Simulation summary

At the HLE16 level, Hg-site Ga (Ga(Hg)) in Hg2ZnS3 [#5] (x_Ga = 12.5%) shows a M_tot per cell of 0.998 μB and a maximum site-projected spin moment of 0.302 μB.
At the LDA level, a sheet of Sb4S2SeTe3 [Cm] (1 layer) (remark: doubtful) shows an electron affinity χ of 5.25 eV.